Ba2ZnSe3 (Pnma, No. 62); r2SCAN+rVV10; m_e* along b 0.25 mₑ; m_e* along a 0.59 mₑ; electron effective mass m_e* along the c direction 1.4 mₑ